{"compound": "AlN", "space_group": "P63mc", "system": "cleavage through a sheet of Be on Al sites in the (10-10) plane, wurtzite structure, 1.62 Be per nm² or 1 per 4 primitive cells of the plane, neutral cell, cut between atomic planes 1.79 Å apart, with Al and N outermost on both sides", "method": "HSE06 on r2SCAN geometries", "remark": "not checked against measurements; may depend on the slab's thickness", "change in relaxed work of separation per Be atom (bulk-to-surface segregation energy, negative if embrittling) [eV]": -2.07, "change in relaxed work of separation ΔW_sep/W_sep,0 relative to the pure crystal [%]": -11.5, "relaxed cleavage energy (sum over both faces) [J m⁻²]": 4.13}
{"compound": "Al", "space_group": "Fm-3m", "system": "cleavage through a sheet of Be on Al sites in the (111) plane, 3.63 Be per nm² or 1 per 4 primitive cells of the plane, neutral cell, cut between atomic planes 2.30 Å apart", "method": "PBEsol on rescaled r2SCAN geometries", "remark": "the same calculation in r2SCAN missed its lab check", "change in relaxed work of separation per Be atom (bulk-to-surface segregation energy, negative if embrittling) [eV]": 0.17, "change in relaxed work of separation ΔW_sep/W_sep,0 relative to the pure crystal [%]": 5.1}
{"compound": "hexagonal Co", "space_group": "No. 194", "system": "cleavage fracture on a (0001) plane decorated with Be_Co substitutional defects, beryllium sheet concentration 4.78/nm², equivalent to 1 in every 4 primitive planar cells, neutral supercell, split at an interlayer distance of 1.98 Å", "method": "GGA-PBEsol", "remark": "this method missed its lab check", "change in relaxed work of separation per Be atom (bulk-to-surface segregation energy, negative if embrittling) [eV]": -0.16, "change in relaxed work of separation ΔW_sep/W_sep,0 relative to the pure crystal [%]": -2.3}